{"compound": "bare monoclinic ZrO2(001) substrate", "system": "ordered monolayer of the amine C4H11N (R-NH2 → RNH2*, R = butyl), 2-molecule cell, 2.48 molecules/nm²", "method": "optB88-vdW on rev-vdW-DF2 geometries", "remark": "not checked against measurements; the surface may rebuild to a lower form; includes a rearrangement of the surface", "per-molecule reaction energy ΔEr (from the uncoated surface and gaseous reactant, ΔEr < 0 favorable) [eV]": -2.03}
{"compound": "unmodified MgO (100) surface", "system": "ordered monolayer of the carboxylic acid C11H5F17O2 (R-COOH → RCOO* + H*, R = 1H,1H,2H,2H-perfluorodecyl, H* on a surface anion), 1-molecule cell, 2.84 molecules/nm²", "method": "optB88-vdW on rev-vdW-DF2 geometries", "remark": "not checked against measurements", "per-molecule reaction energy ΔEr (from the uncoated surface and gaseous reactant, ΔEr < 0 favorable) [eV]": -2.58}
{"compound": "bare Ir(111)", "system": "ordered monolayer of the alkyne C12H5F17 (R-C≡CH → RCC* + ½ H2, R = 1H,1H,2H,2H-perfluorodecyl), 2.24 molecules per nm², 1 per cell", "method": "rev-vdW-DF2", "remark": "not checked against measurements; a thicker slab probably binds a little more strongly", "per-molecule reaction energy ΔEr (from the uncoated surface and gaseous reactant, ΔEr < 0 favorable) [eV]": -2.37, "ΔE_rxn per unit area (vs uncoated surface + gas, negative if exothermic) [eV/nm²]": -5.3}
{"compound": "(0001) face of bare cobalt", "system": "ordered monolayer of the thiol C12H26S (R-SH → RS* + ½ H2, R = dodecyl), 2-molecule cell, 5.44 molecules/nm²", "method": "BEEF-vdW on rev-vdW-DF2 geometries", "remark": "not checked against measurements", "per-molecule reaction energy ΔEr (from the uncoated surface and gaseous reactant, ΔEr < 0 favorable) [eV]": -1.95, "bare-surface work function Φ0 [eV]": 5.14}